Calculated properties

Q: What does RPBE//rev-vdW-DF2 give for splitting of CH2CHC* into CH2* + CHC* on the mixed cobalt/silicon-terminated CoSi(100) surface (remark: not checked against measurements)?
A: The reaction energy (each species adsorbed separately) is 0.67 eV.

Task: estimate the rev-vdW-DF2 result for the reaction Mo(N(CH3)2)(NH)* → Mo(N(CH3)2)* + NH* on Mo/N-terminated β-Mo2N(001) (remark: this method puts whole depositions too far uphill).
Answer: reaction energy (each species adsorbed separately) 0.70 eV

Q: What does RPBE//rev-vdW-DF2 give for N(CH3)3 loss from surface-bound Al(N(CH3)3), with both fragments remaining adsorbed, on Al/Sc-terminated Al3Sc(111) (remark: this method puts whole depositions too far uphill)?
A: The reaction energy (each species adsorbed separately) is 0.20 eV.

Q: What does optB88-vdW//rev-vdW-DF2 give for SiH3SiH2(a) → SiH3(a) + SiH2(a) at the Si-terminated NbSi2(10-12) surface (remark: not checked against measurements)?
A: The reaction energy (each species adsorbed separately) is -0.48 eV.

Task: estimate the HSE06-D3(BJ)//r²SCAN+rVV10 result for the etch step *Ti + *OH + HF(g) + NH3(g) → *Ti-F + H2O(g) + NH3(g) (HF turning OH into H2O, with NH3 as the proton's relay) on hydroxylated anatase TiO2(001), with 4.7 terminal OH per nm² (1.28 nm² cell) (remark: not checked against measurements).
Answer: reaction energy (from the separated reactants to the separated products) -0.37 eV and reaction energy (from the separated reactants to the separated products, at the best site found) -0.42 eV

Q: What does optB88-vdW//rev-vdW-DF2 give for the reaction CoH(PF3)2* → Co(PF3)2* + H* on Co(0001) (remark: this method puts whole depositions too far uphill; a bond is so stretched that an adsorbate may be little more than its pieces; a ligand is bound by another atom than usual)?
A: The reaction energy (each species adsorbed separately) is -0.32 eV.

Q: What does RPBE//rev-vdW-DF2 give for decomposition of adsorbed CH3N(C)CH to adsorbed CH3NC and adsorbed CH on the Rh(111) surface (remark: not checked against measurements)?
A: The reaction energy (each species adsorbed separately) is -0.84 eV.

Task: estimate the optB88-vdW//rev-vdW-DF2 result for the reaction Al(C2H5)3I* → Al(C2H5)2I* + C2H5* on Al-terminated Al3Ti(110) (remark: this method puts whole depositions too far uphill).
Answer: reaction energy (each species adsorbed separately) -0.22 eV

Q: What does optB88-vdW//rev-vdW-DF2 give for the conversion of surface-bound IrCl(CO)3 and Si(CH3)3 into surface-bound Ir(CO)3 and SiCl(CH3)3 on Ir(111) (remark: this method puts whole depositions too far uphill)?
A: The reaction energy (each species adsorbed separately) is 0.47 eV.

Q: What does r²SCAN+rVV10 give for the reaction [C2H5O]* + Ru(tmm)(CO)3 → [C2H5O]Ru(tmm)(CO)2* + CO (Ru(tmm)(CO)3 = tricarbonyl(trimethylenemethane)ruthenium) at a full inhibitor layer of ethanol (bound by EtOH → C2H5O* + ½ H2; 5.9 per nm²), less one molecule per cell, on Mo(110) (clean surface) (1.54 nm² cell) (remark: not checked against measurements; the reference layer relaxed to a lower form)?
A: The reaction energy (from the separated reactants to the separated products) is -0.70 eV.

Q: What does optB88-vdW//rev-vdW-DF2 give for the reaction Rh(C2H5)(PF3)2* → Rh(PF3)2* + C2H5* on Al/Rh-terminated RhAl(110) (remark: this method puts whole depositions too far uphill)?
A: The reaction energy (each species adsorbed separately) is -0.41 eV.

Task: estimate the optB88-vdW//rev-vdW-DF2 result for the reaction cyclo[CH(SiCl)CHCHCHCH]* → cyclo[CH(Si)CHCHCHCH]* + Cl* on Si-terminated CoSi2(111) (remark: not checked against measurements).
Answer: reaction energy (each species adsorbed separately) 0.17 eV